Simulation summary

intermetallic Mg3InAl in No. 62 was studied in r2SCAN, where its nearest neighbours (Mg–Al) equals 2.97 Å and its nearest neighbours (Mg–In) equals 3.03 Å.
C34H30N4O2 in P-1 was studied in r2SCAN+rVV10, where its nearest neighbours (H–O) equals 1.02 Å, its nearest neighbours (C–H) equals 1.08 Å, its nearest neighbours (C–N) equals 1.32 Å, its nearest neighbours (C–O) equals 1.35 Å and its nearest neighbours (C–C) equals 1.39 Å.
ordered Mg2In2.5Al0.5 in No. 83 was studied in r2SCAN, where its nearest neighbours (In–Al) equals 3.07 Å and its nearest neighbours (Mg–In) equals 3.08 Å.
Within r2SCAN+U, C2MnO6Sr in No. 148 is found to have a nearest neighbours (C–O) of 1.29 Å, a nearest neighbours (Mn–O) of 2.18 Å and a nearest neighbours (Sr–O) of 2.54 Å.